First-principles data

Ga2AlN2As in P3m1, P = 2 GPa / r²SCAN+SOC / mean atomic volume 14.1 Å^3/atom
AcKSe2 in R-3m, -1% (0001) biaxial strain / r²SCAN+D3(BJ) / mean atomic volume 33.6 Å^3/atom
TlInF2 in Imma / HSE12s (remark: doubtful: it includes the strain energy of another functional's geometry) / formation energy referenced to the P4/nmm phases of TlF and InF -5.524 meV per atom
LiFe2Si in Fm-3m / mBEEF / ΔHf -0.04 eV atom⁻¹
V4AgAlC2 in P-6m2 / HSE06 / average DOS within approximately ±0.2 eV of the Fermi level 0.415 states/eV per atom
Ga3Sb2 in P-3m1 / PBEsol / ΔHf 0.04 eV atom⁻¹
Zr3O2S in P63/mmc / MACE-MPA-0 (machine-learned potential) / lowest optical-branch frequency at the BZ center (negative for an imaginary mode) 53.55 cm-1
Ba2MoZnN in P4/mmm / LDA (remark: doubtful) / mean atomic volume 24.5 Å^3/atom
Mo5Ru in P4/mmm, lattice fixed to that of Ta5Ru / HSE06 / theoretical band gap 0.00 eV
In3GaP3As in Amm2, +3% (001) biaxial strain / HSE06 (remark: without LO-TO splitting) / highest optical phonon frequency at Γ 327 cm-1
YRbO2 in R-3m / HSE06 / theoretical band gap 2.13 eV
Ag3PO4 in R3c / HSE06 / theoretical smallest valence-to-conduction band gap at the same k-point 2.197 eV